DFT results

Compound; Symmetry; Theory; Formation enthalpy [eV/atom]
SnAuCu14; Amm2; r²SCAN; 0.0